Simulation summary

When neutral V_Bi (7-fold site) in monoclinic Bi2MnS4 (C2/m) (vs. pure elements, 28 atoms/cell) is calculated with optB86b-vdW (remark: not the ground state; doubtful: it includes the strain energy of another functional's geometry), the defect formation energy is 1.8 eV.

We ran DFT-PBEsol on neutral V_Ca in orthorhombic Zn4YCa (Immm) (vs. pure elements, 24 atoms/cell) and found that its defect formation energy is 2.7 eV.

When neutral V_K (site 2 of 2) in trigonal Ta2ZrK3O9 (P-3m1) (vs. pure elements, 45 atoms/cell) is calculated with SOGGA11 (remark: doubtful: it includes the strain energy of another functional's geometry), the defect formation energy is 3.0 eV.

We ran PET-OMat-S+D3(BJ) (machine-learned potential) on a neutral S-on-Se antisite in SrGa2S2Se2 (Cccm) (42-atom cell, from the pure elements) and found that its defect formation energy is -0.4 eV.

We ran DFT-PBEsol on neutral V_In (site 2 of 3) in monoclinic ordered Sc0.25In0.375Ga0.375N (Cm) (vs. pure elements, 32 atoms/cell) and found that its defect formation energy is 6.2 eV.

We ran SevenNet-0 (machine-learned potential) on neutral Ti_Co (site 4 of 4) in orthorhombic Co8NbTa2Ti (Pmm2) (vs. pure elements, 24 atoms/cell) and found that its defect formation energy is 0.1 eV.

When a neutral Ge vacancy (site 3 of 9) in Sn4Ge9Si3 (P1) (32-atom cell, from the pure elements) is calculated with SG4 (remark: doubtful: it includes the strain energy of another functional's geometry), the defect formation energy is 1.4 eV.

We ran DFT-r2SCAN on neutral V_Pt (site 3 of 3) in tetragonal Pt8Sc2As (P4/mmm) (vs. pure elements, 33 atoms/cell) and found that its defect formation energy is 1.2 eV.

We ran AM05 on neutral V_Zn (site 3 of 4) in trigonal Zn4HgMgS6 (P3m1) (vs. pure elements, 36 atoms/cell) (remark: doubtful: it includes the strain energy of another functional's geometry) and found that its defect formation energy is 4.0 eV.

We ran N12 on neutral V_Fe (11-fold site) in hexagonal FGT (P6_3/mmc) (vs. pure elements, 36 atoms/cell) (remark: doubtful: it includes the strain energy of another functional's geometry) and found that its defect formation energy is 1.1 eV.

When a neutral Te vacancy (next to 1 Ga and 5 In) in In2GaTe2Se (I4mm) (30-atom cell, from the pure elements) is calculated with DFT-r2SCAN, the defect formation energy is 1.1 eV.

We ran DFT-r2SCAN on neutral V_Mg (13-fold site) in rhombohedral ZnAu2Mg4 (R-3m) (vs. pure elements, 28 atoms/cell) and found that its defect formation energy is 1.3 eV.

We ran PET-OMAD-S (machine-learned potential) on neutral V_Zr (site 4 of 4) in monoclinic Nb2Zr4HfN7 (Cm) (vs. pure elements, 42 atoms/cell) and found that its defect formation energy is 3.1 eV.

We ran DFT-PBEsol on neutral Se_Bi in triclinic BiBaSe3 (P-1) (vs. pure elements, 30 atoms/cell) (remark: doubtful: the cell isn't fully relaxed) and found that its defect formation energy is 1.6 eV.

When neutral V_Fe in monoclinic NiCo6Fe2Y3 (C2/m) (vs. pure elements, 36 atoms/cell) is calculated with DFT-r2SCAN, the defect formation energy is 1.1 eV.

We ran DFT-r2SCAN on neutral V_O (4-fold site) in monoclinic ordered SrZr0.5Ti0.5O3 (C2/m) (vs. pure elements, 30 atoms/cell) and found that its defect formation energy is 6.6 eV.

When neutral H_i in hexagonal Pt3Y7 (P6_3mc) (platinum-rich, 40 atoms/cell) is calculated with DFT-PBEsol (remark: doubtful: the cells may differ in a second way, such as a distortion that only some of them made, so their differences needn't come from the stated change), the defect formation energy is -1.1 eV.

We ran DFT (LDA) on neutral V_Al (next to 8 Pt) in tetragonal Al4Pt2RhRu (P4mm) (vs. pure elements, 32 atoms/cell) (remark: doubtful: it includes the strain energy of another functional's geometry) and found that its defect formation energy is 1.9 eV.

When neutral Te_Zn (site 4 of 5) in trigonal Zn5CdS4Te2 (P3m1) (vs. pure elements, 36 atoms/cell) is calculated with DFT (LDA) (remark: doubtful: it includes the strain energy of another functional's geometry), the defect formation energy is 2.6 eV.

We ran SevenNet-l3i5 (machine-learned potential) on a neutral Ni vacancy (site 1 of 3) in MnFe2CoNi8 (P4/mmm) (48-atom cell, from the pure elements) and found that its defect formation energy is 1.1 eV.

We ran PET-MAD-S 1.6 (machine-learned potential) on neutral Rh_Y (site 1 of 2) in orthorhombic Zn2RhIr2Y3Mg (Amm2) (vs. pure elements, 36 atoms/cell) and found that its defect formation energy is 2.9 eV.

We ran DFT-r2SCAN on neutral V_N (site 3 of 4) in trigonal Ga3N2As (P3m1) (vs. pure elements, 36 atoms/cell) and found that its defect formation energy is 3.1 eV.

We ran DFT-r2SCAN on neutral V_Mg in monoclinic Zn9ScMg2 (C2/m) (vs. pure elements, 36 atoms/cell) and found that its defect formation energy is 1.3 eV.

We ran SOGGA11 on neutral P_Ga (site 4 of 6) in rhombohedral Ga6InP3As4 (R3m) (vs. pure elements, 42 atoms/cell) (remark: doubtful: it includes the strain energy of another functional's geometry) and found that its defect formation energy is 2.5 eV.

We ran DFT-r2SCAN on neutral V_Al (next to 3 Ag and 9 Al) in rhombohedral Al3Ag2 (R-3m) (aluminum-rich, 35 atoms/cell) and found that its defect formation energy is 1.0 eV.

We ran DFT-HSE06 on neutral V_Nb in monoclinic RuNb2Si2 (C2/m) (vs. pure elements, 30 atoms/cell) (remark: doubtful: it includes the strain energy of another functional's geometry) and found that its defect formation energy is 3.6 eV.

We ran DFT-HSE06 on neutral V_Ni in hexagonal CuNiMo (P-6m2) (vs. pure elements, 36 atoms/cell) (remark: doubtful: it includes the strain energy of another functional's geometry) and found that its defect formation energy is 2.2 eV.

When neutral Cu_i in trigonal manganese(II) fluorosulfate (P-3) (vs. pure elements, 33 atoms/cell) is calculated with DFT (LDA) (remark: doubtful: it includes the strain energy of another functional's geometry), the defect formation energy is 2.4 eV.

When neutral V_Sb (site 5 of 7) in monoclinic Al2Ga2In3Sb7 (Cm) (vs. pure elements, 42 atoms/cell) is calculated with PBEsol+D3 (remark: doubtful: it includes the strain energy of another functional's geometry), the defect formation energy is 2.2 eV.

We ran rSCAN on neutral O_i in monoclinic lead metasilicate (P2/c) (vs. pure elements, 60 atoms/cell) (remark: doubtful: it includes the strain energy of another functional's geometry) and found that its defect formation energy is 1.5 eV.

We ran AM05 on neutral O_i in orthorhombic Zr3Hf3CN5 (Pmm2) (vs. pure elements, 24 atoms/cell) (remark: doubtful: it includes the strain energy of another functional's geometry) and found that its defect formation energy is -0.1 eV.

We ran DFT-HSE06 on neutral Ca_Mg in hexagonal YMg6Ca2 (P6/mmm) (vs. pure elements, 27 atoms/cell) (remark: doubtful: it includes the strain energy of another functional's geometry) and found that its defect formation energy is 0.6 eV.